compound  symmetry  case  method  remark  specific surface energy [J/m²]
Ag2Cr2TiSe6  P-31m  (10-10) surface, 16.3 Å film  PBEsol  -  0.57
RuRh2  I4/mmm  (001) surface, 11.3 Å film  r²SCAN  -  2.52
NbNi₂Al(11-20) slab  P6₃/mmc  10.0 Å slab  PET-OMat-S (machine-learned potential)  -  2.23
α-dirubidium telluride(010) slab  -  5.5 Å slab  r²SCAN+D3(BJ)-ATM  -  0.24
ordered RbAuSe₀.₅Te₀.₅(010) slab  Amm2  14.0 Å slab  r²SCAN  doubtful: the cells may differ in a second way, such as a distortion that only some of them made, so their differences needn't come from the stated change  0.15
niobium diphosphide(110) slab  C2/m  9.0 Å slab  vdW-DF3-opt2  doubtful: it includes the strain energy of another functional's geometry  1.85
In₂HfCl₂Br₄(001) slab  C2/m  11.9 Å slab  MACE-MPA-0 (machine-learned potential)  -  0.03
ZrNiGe(11-20) slab  P6₃mc  6.1 Å slab  HSE06  doubtful: it includes the strain energy of another functional's geometry  2.33